We ran DFT (LDA) on bismuth manganese selenide (BiMnSe3) (space group P2_1/m, monoclinic) (remark: doubtful: it includes the strain energy of another functional's geometry) and found that its enthalpy of formation is -0.31 eV per atom.